Computed values

Crystal & Case & Theory & Bonded O–H distance [Å] & Bonded O–Si distance [Å] & Surface–adsorbate O–Hf bond length [Å] \\
\hline
SiO₂(101) (α-cristobalite, single SiOH: 4.9 nm⁻²) & surface O atom (bonded to H and Si, and to Hf of the adsorbate; 0.3 Å below the adsorbate-free surface's top heavy atom; one of 2 alike) beside intact adsorbed Hf(OMe)4, θ = 0.61 nm⁻² & r2SCAN+rVV10 & 0.97 & 1.66 & 2.46 \\